Simulation summary

MgZrCo4 in F-43m, No. 216, indium-on-magnesium substitution (InMg), substitution level 1/4 / r2SCAN meta-GGA / density of states within about 0.4 eV of the Fermi level: 0.891 states/eV per atom / spin polarisation near the Fermi level: -48.65 % / largest spin moment on one atom: 1.698 μB
Sr4AuZn3 in Pmm2, No. 25, neutral interstitial xenon atom (Xe_i), 32 atoms per supercell / r2SCAN meta-GGA / density of states within about 0.4 eV of the Fermi level: 0.728 states/eV per atom
In5NAs3Sb in R3m, Se substituting for Sb, 1 in 4 / HSEsol / density of states within about 0.4 eV of the Fermi level: 0.057 states/eV per atom
Ag3TeS3 in P21/m, neutral S vacancy (site 1 of 3), 28-atom cell / r2SCAN meta-GGA / density of states within about 0.4 eV of the Fermi level: 0.314 states/eV per atom